DFT results

- TiMoN₂ (112̄0) in P6̄m2, 4.3 Å slab: PBEsol work function 3.91 eV
- C11b molybdenum disilicide (001), 11.7 Å slab: LDA work function 4.54 eV [experiment: MoSi2 (I4/mmm): work function 4.73 eV]
- HfMoN₂ (112̄0) in P6̄m2, 10.8 Å slab: LDA work function 3.51 eV
- SrScSn2Si2 in Amm2, (010) surface, 6.4 Å film: PBEsol work function 3.58 eV